Simulation summary

r²SCAN+rVV10//rev-vdW-DF2 predicts that the reaction Ti(N(CH3)2)3(Cp)* → Ti(cyclo[CCHCHCHCH])(N(CH3)2)3* + H* on N/Ti-terminated TiN(100) (remark: this method puts whole depositions too far uphill) has a reaction energy (each species adsorbed separately) of -0.48 eV.
rev-vdW-DF2//r²SCAN+rVV10 predicts that the removal of one surface atom as NH3(g) on GaN(10-10), with one F on each top Ga and one H on each top N, after adsorbing 6.1 HF per nm² (0.99 nm² cell) (remark: not checked against measurements; a rebuilt layer, which a real surface needn't reach; an upper bound) has a removal energy (at the easiest site found, with any ligands taken from the surface) of 1.35 eV.
HSE06 hybrid DFT gives the Re_Zn defect in zincite (ZnO) (charge +2, spin 3/2, about Cs symmetry, nucleus: O with 3 Zn at 2.03 to 2.07 Å and 1 Re at 2.04 Å, 2.04 Å from the atom with the most spin) an isotropic ¹⁷O hyperfine coupling a of -1.77 MHz, an axial ¹⁷O hyperfine coupling b (A∥ = a + 2b) of 3.40 MHz, a quadrupole coupling eQVzz/h of ¹⁷O of -2.30 MHz, a field-gradient asymmetry η of 0.00, a net spin on the atom (in its Voronoi cell) of 0.125 electrons and a net s spin on the atom (in its PAW sphere) of 0.001 electrons.
binary-encounter-Bethe (BEB) theory on G0W0 levels//ωB97X-D3(BJ) predicts that gaseous GeCl2(PMe3) (name: dichloro(trimethylphosphine)germanium) (remark: not checked against measurements) has an electron energy at the peak of the ionization cross section of 64 eV.
r2SCAN meta-GGA predicts that zinc blende Al0.75Sc0.25N with Zn on 4.17% of the cation sites and Zr on 4.17% of the cation sites (stress-free, one quasi-random Al32Sc12Zr2Zn2N48 cell) (remark: not checked against measurements) has a lattice constant a of 4.530 Å.
rev-vdW-DF2//r²SCAN+rVV10 predicts that the reaction Cu* + CF3COOH(g) → Cu(CF3COO)* + H* (on O) at a top Cu atom (originally bonded to 1 O) on clean Cu₂O(111) surface (1.24 nm^2 surface supercell) (remark: not checked against measurements) has a reaction energy of the ligand's uptake of -1.48 eV.
rev-vdW-DF2 predicts that atomic O adsorbed on stepped Rh(211) (oxygen coverage of 1.4 nm⁻², most stable position) (remark: this method missed its lab check on pure metals) has an adsorption energy (O taken from gaseous H2O minus H2, negative if exothermic) of -0.05 eV.
ωB97X-D3(BJ) gives an intermediate of the gas-phase silylation Ir(acac)(CO)2 + Si2Cl6 → Ir(SiCl3)(CO)2 + SiCl3OC(CH3)(CHC(CH3)(O)) (singlet, whose only reacting bonds are the old Ir-O and the new Ir-Si, off the path; acac: acetylacetonate) an entropy at 298 K and 1 bar relative to the separated reactants of -188.1 J/(mol K), a Ir-Si distance (additional bond between the two reactants) of 2.33 Å, a Ir-Si Mayer bond order (additional bond between the two reactants) of 0.90 and a total Hirshfeld charge on the first reactant's atoms of 0.27 e.